{"compound": "cubic Sc3BTl", "space_group": "Pm-3m, no. 221", "method": "PBE", "remark": "doubtful: differences from other cells or methods may come from unequal k-meshes, smearings or other settings", "polycrystalline longitudinal elastic wave velocity v_l [km s⁻¹]": 5.143, "transverse elastic wave velocity in the polycrystal [km s⁻¹]": 3.103, "Debye temperature from elastic constants [K]": 372.3}